Computed values

Be₃Cu₂Ni (#164) was studied in r2SCAN meta-GGA, where its formation enthalpy equals -0.21 eV atom⁻¹. Within r²SCAN+rVV10, La₃RhTe₃ (#214) is found to have a formation enthalpy of -1.34 eV atom⁻¹. SrCu2GeSe4 (P3121) was studied in r2SCAN meta-GGA, where its formation enthalpy equals -0.81 eV atom⁻¹. Within r2SCAN meta-GGA, Hf₂IrRe (#225) is found to have a formation enthalpy of -0.81 eV atom⁻¹. Experimentally, O3Pr2 (Ia-3) has a formation enthalpy of -432.5 kcal/mol (cubic, 298 K). Within r2SCAN meta-GGA, O₃Pr₂ (#206) is found to have a formation enthalpy of -3.55 eV atom⁻¹. Within r2SCAN meta-GGA, Ba3HfO5 (I4/mcm) is found to have a formation enthalpy of -3.13 eV atom⁻¹. Cd₂Te₄Ti (#82) was studied in r²SCAN+rVV10, where its formation enthalpy equals -0.50 eV atom⁻¹. Within r2SCAN meta-GGA, AgRbS₃Zr (#63) is found to have a formation enthalpy of -1.35 eV atom⁻¹.